{"compound": "free-standing HfO2 slab (parent phase: monoclinic P21/c, orientation: (-101), cation layers: 8)", "system": "with 3 NH3 taken up on each face per 35 Å² cell", "method": "LDA on r²SCAN+rVV10 geometries", "remark": "not checked against measurements", "E_surf (mean of both faces, relative to the crystal and free NH3 at 0 K) [J/m²]": 0.01, "energy above the monoclinic bulk (space group P21/c), with NH3 referenced to the free molecule at 0 K [meV per cation]": 2.2}